compound  symmetry  method  result
cubic PtRh2S4  Fd-3m, No. 227  DFT-r2SCAN  plasma frequency ωp 3.14 eV; Fermi-surface rms average of vF 3.53 ×10⁵ m/s; resistivity–mean free path product (ρλ) 19.9 ×10⁻¹⁶ Ω m²
tetragonal PtAu4  I4/m, No. 87  DFT-r2SCAN  plasma frequency ωp 7.22 eV; Fermi-surface rms average of vF 10.6 ×10⁵ m/s; resistivity–mean free path product (ρλ) 10.2 ×10⁻¹⁶ Ω m²; ωp,min 7.08 eV; ħω_p (max) 7.30 eV; ρλ product along the best axis 9.97 ×10⁻¹⁶ Ω m²